According to r²SCAN, Sc3Zn (Pm-3m) has a density of states within about 0.2 eV of the Fermi level of 1.246 states/eV per atom and a mean Fermi velocity of 1.977 10⁵ m/s.

At the r²SCAN level, PdCuIn (P3m1) (lattice fixed to that of AuCuIn) shows a density of states within about 0.2 eV of the Fermi level of 0.352 states/eV per atom and a mean Fermi velocity of 8.953 10⁵ m/s.

At the optB88-vdW level, rutile niobium dioxide (at a pressure of 6 GPa) shows a density of states within about 0.2 eV of the Fermi level of 0.466 states/eV per atom.

According to LDA, WMoSb2Cl2 (P-6m2) has a density of states within about 0.2 eV of the Fermi level of 0.899 states/eV per atom.

At the r²SCAN+rVV10 level, an atomically thin sheet of Mo2ReS3Se3 (biaxially strained in plane by +1.5%) (remark: doubtful: the average over energy may be far from the value at the Fermi level itself, and can even change the other way) shows a density of states within about 0.2 eV of the Fermi level of 0.357 states/eV per atom.

At the revTPSS level, Pd2Pt2SeSTe2 (P3m1) shows a density of states within about 0.2 eV of the Fermi level of 0.504 states/eV per atom.

At the LDA level, CdIn2GeO6 (P-6m2) (at a pressure of 7.5 GPa) shows a density of states within about 0.2 eV of the Fermi level of 0.088 states/eV per atom.

According to r²SCAN, a sheet of ZrSeTe (-3% biaxial strain in its plane) has a density of states within about 0.2 eV of the Fermi level of 0.213 states/eV per atom, an energy relative to the unstrained cell of 19.31 meV/atom and a mean in-plane stress, positive in tension of -2.230 N/m.

According to r²SCAN, Ru3Ir (P-3m1) has a density of states within about 0.2 eV of the Fermi level of 0.799 states/eV per atom.

According to PW91, Ti5WC3 (Cm) (+3.38% [010]/[100] shear strain) has a density of states within about 0.2 eV of the Fermi level of 0.637 states/eV per atom.

At the GGA-PBEsol level, Ta4MoC5 (R-3m) (+1.5% (10-10) biaxial strain) shows a density of states within about 0.2 eV of the Fermi level of 0.366 states/eV per atom, an energy relative to the unstrained cell of 9.577 meV/atom and a mean in-plane stress, positive in tension of 9.574 GPa.

At the PBE+D3(BJ) level, a sheet of SnCuO2 (remark: doubtful) shows a density of states within about 0.2 eV of the Fermi level of 0.237 states/eV per atom.

At the GGA-PBEsol level, antiperovskite Cr3GaN (Pm-3m) (-1% biaxial strain in the (001) plane) shows a density of states within about 0.2 eV of the Fermi level of 0.974 states/eV per atom, an energy relative to the unstrained cell of 3.976 meV/atom and a mean in-plane stress, positive in tension of -6.096 GPa.

According to PBE+SOC, antimony (P63/mmc) has a density of states within about 0.2 eV of the Fermi level of 0.687 states/eV per atom and a mean Fermi velocity of 10.59 10⁵ m/s.

According to r²SCAN, orthorhombic platinum silicide (Pnma) has a density of states within about 0.2 eV of the Fermi level of 0.226 states/eV per atom.

According to RPBE, an atomically thin sheet of Ni2PClBr2 (uniaxial strain of -3% in the sheet plane, transverse to the shortest primitive vector) has a density of states within about 0.2 eV of the Fermi level of 0.412 states/eV per atom, a spin polarisation near the Fermi level of 1.42 %, a largest spin moment on one atom of 0.834 μB and a uniaxial stress, positive in tension of -1.611 N/m.

According to GGA-PBEsol, Li4Rh2HgPb (R3m) (lattice fixed to that of Li4Rh2ZnPb) has a density of states within about 0.2 eV of the Fermi level of 0.330 states/eV per atom.

According to PBE+D3(BJ), VWSSe3 (P3m1) ((0001) in-plane biaxial strain of +3%, no out-of-plane cell relaxation) has a density of states within about 0.2 eV of the Fermi level of 0.192 states/eV per atom, a spin polarisation near the Fermi level of -47.87 %, a largest spin moment on one atom of 0.880 μB, an energy relative to the unstrained cell of 21.92 meV/atom and a mean in-plane stress, positive in tension of 6.071 GPa.

At the revTPSS level, L12 Ni3Fe shows a density of states within about 0.2 eV of the Fermi level of 0.693 states/eV per atom, a mean Fermi velocity of 3.218 10⁵ m/s, a spin polarisation near the Fermi level of -57.35 % and a largest spin moment on one atom of 2.899 μB. In the lab, it shows an ordered moment of 3.1 μB (single crystal, for Fe, 300 K, atomically ordered, neutron scattering).

According to TPSS, Pr3InN (Pm-3m) has a density of states within about 0.2 eV of the Fermi level of 2.807 states/eV per atom, a spin polarisation near the Fermi level of 80.12 % and a largest spin moment on one atom of 2.012 μB.

At the PBE+D3(BJ) level, NbPtSe4 (P2/m) (at a pressure of 4 GPa) shows a density of states within about 0.2 eV of the Fermi level of 0.647 states/eV per atom.

At the LDA level, WC-type molybdenum mononitride (+2% [1-100] uniaxial strain, lateral dimensions fixed) shows a density of states within about 0.2 eV of the Fermi level of 0.539 states/eV per atom, a mean Fermi velocity of 6.274 10⁵ m/s, an energy relative to the unstrained cell of 8.104 meV/atom and a uniaxial stress, positive in tension of 12.81 GPa.

At the vdW-DF-cx level, Pd2AuIn (Fm-3m) shows a density of states within about 0.2 eV of the Fermi level of 0.376 states/eV per atom and a mean Fermi velocity of 9.176 10⁵ m/s.

At the LAK level, HfWN2 (P-6m2) (+4.5% (0001) biaxial strain) shows a density of states within about 0.2 eV of the Fermi level of 0.352 states/eV per atom and a mean Fermi velocity of 3.474 10⁵ m/s.

According to r²SCAN, niobium phosphide (P-6m2) (lattice fixed to that of MoP) has a density of states within about 0.2 eV of the Fermi level of 0.256 states/eV per atom and a mean Fermi velocity of 3.851 10⁵ m/s.

At the GGA-PBEsol level, TaSiCSn (Pmm2) shows a density of states within about 0.2 eV of the Fermi level of 0.622 states/eV per atom.

According to vdW-DF-C09, RhNi2Cu2 (I4/mmm) (lattice fixed to that of CoNi2Cu2) has a density of states within about 0.2 eV of the Fermi level of 1.332 states/eV per atom, a spin polarisation near the Fermi level of -45.51 % and a largest spin moment on one atom of 0.475 μB.

At the LDA (VWN) level, ThFe2 (Fd-3m) (at 3 GPa) shows a density of states within about 0.2 eV of the Fermi level of 1.354 states/eV per atom, a spin polarisation near the Fermi level of -57.83 % and a largest spin moment on one atom of 1.750 μB.

According to GGA-PBEsol, Zr2TiNiSi4 (Pm) has a density of states within about 0.2 eV of the Fermi level of 0.538 states/eV per atom.

According to GGA-PBEsol, Ti2Ta2NbCo5 (P4/mmm) (+3% (110) biaxial strain) has a density of states within about 0.2 eV of the Fermi level of 1.077 states/eV per atom and a mean in-plane stress, positive in tension of 4.534 GPa.

At the optB86b-vdW level, Cu3Au-type PaIr3 shows a density of states within about 0.2 eV of the Fermi level of 0.489 states/eV per atom and a mean Fermi velocity of 6.132 10⁵ m/s.

At the GGA-PBEsol level, Cu3Au-type VIr3 shows a density of states within about 0.2 eV of the Fermi level of 0.562 states/eV per atom and a mean Fermi velocity of 4.623 10⁵ m/s.